* CH<sub>3</sub>CHCCCH<sub>2</sub> on the Ru/Si-terminated CsCl-type RuSi(110) surface: RPBE//rev-vdW-DF2 (remark: the same calculation in rev-vdW-DF2 missed its lab check) adsorption energy (negative if bound) -1.00 eV, formation energy (against CH4(g) and H2(g)) 6.79 eV
* organosilicate glass (SiCOH) with one methyl group to three Si (modelled as Si30C10O55H30), one H2 molecule, at one cell's lowest site, centred 2.37 Å from the nearest atom of the undisturbed glass, closest contact H to H 2.55 Å: r2SCAN+rVV10 (remark: not checked against measurements; the glass is a bond-switching model) solution energy (from the free gas, negative if bound) -0.11 eV, zero-point correction to the solution energy 0.06 eV
* (-111)-oriented monoclinic HfO<sub>2</sub> after surface hydroxylation (2.3 × 10¹⁴ terminal and 2.3 × 10¹⁴ bridging OH groups/cm²), N atom (in C4H12HfN2; bonded to 2 C and Hf, and to Hf of the surface) of the adsorbed product of the step O-H* + O-Hf(NMe2)3* → (O)2Hf(NMe2)2* + HNMe2 (earlier: Hf(NMe2)4 binds at O-H and loses NMe2 as HNMe2), adsorption density 0.76 nm⁻²: PBEsol ΔSCF on r2SCAN+rVV10 geometries (remark: its lab check passed, but had no case like this; the product may have lower forms) core-level N 1s binding energy (from the vacuum level of the adsorbate-free surface, calibrated to one measured line) 403.22 eV
* amorphous TiO<sub>2</sub> surface with an OH density of 4.1 nm⁻², reaction [C6H6N]* + MoO2Cl2 → Cl* + [C6H6N]MoO2Cl at a full inhibitor layer of aniline (bound by aniline + OH* → C6H6N* + H2O; 2.7 per nm²), A = 1.46 nm², P = 10 Pa: transition-state theory on rev-vdW-DF2//r2SCAN+rVV10 (remark: not checked against measurements; an unconfirmed saddle; one patch of a glass that a learned potential made; with estimated vibrations) log10 of the rate constant of the reaction from the adsorbed state in s⁻¹ (400 °C) 6.5
* wurtzite ZnO (P63mc), Mo on Zn's site, charge +4, no free-carrier scattering, averaged over directions: HSE06 (partly with r2SCAN force constants) + T-matrix and Boltzmann transport (remark: the same calculation in r2SCAN missed its lab check on dopants that give free carriers; the defect's scattering is probably a little low; the change in the bonds probably reaches beyond the atoms calculated; rough, as an atom is too loosely held to be harmonic) threshold defect concentration (lowering the lattice thermal conductivity at 300 K by 10%) 1.9e+18 cm⁻³, threshold defect concentration (lowering the lattice thermal conductivity at 300 K by 50%) 3.8e+19 cm⁻³
* the gas-phase dissociative electron attachment e⁻ + RhBr(CO)3 → RhBr(CO)2⁻ + CO: CCSD(T)//ωB97X-D3(BJ) (remark: not checked against measurements) thermochemical threshold energy at 0 K -0.99 eV
* amorphous form of InGaZnO<sub>4</sub>, O atom (bonded to 1 In, 1 Ga and 1 Zn at 1.91 to 2.01 Å), defect-free, melt-quenched sample 2: r2SCAN with semicore states (remark: such values missed their lab check; a learned potential made the glass) quadrupole coupling C_Q of ¹⁷O 4.62 MHz
* Ir (Fm-3m), Mo on Ir's site at the 1/2⟨110⟩ edge dislocation, Burgers vector 1/2⟨110⟩, line along ⟨112⟩, glide plane (111), one defect per 9.4 Å of line: GGA-PBEsol distance from Mo to its nearest atom (at the core) 2.58 Å, Löwdin charge of Mo (at the core) 0.18 e, distance of its best site from the core's centre 1.3 Å, excess Voronoi volume of its best site in the clean core 5.8 %